orthorhombic TiNi2Cu (Pmmn), (001)-oriented top face, current direction [100], single-crystalline, specularity p = 0, a axis shorter than b; r2SCAN + a Boltzmann size-effect model (remark: not checked against measurements; its bulk resistivity comes from a calculation that missed its lab check); ρ_film (5 nm, 295 K): 16.7 μΩ cm; ρ_film (10 nm, 295 K): 13.4 μΩ cm; ρ_film (20 nm, 295 K): 11.8 μΩ cm
C49-TiSi2, monocrystalline with (001) top facet, current flow along [100], zero surface specularity; r2SCAN + a Boltzmann size-effect model (remark: not checked against measurements; its bulk resistivity comes from a calculation that missed its lab check); ρ_film (5 nm, 295 K): 30.9 μΩ cm; ρ_film (10 nm, 295 K): 23.1 μΩ cm; ρ_film (20 nm, 295 K): 18.5 μΩ cm